DFT results

We ran DFT (PBEsol) on YAl2Si2 (yttrium aluminum silicide) (P-3m1, trigonal) (under 8 GPa) and found that its relative volume change is -7.820 %.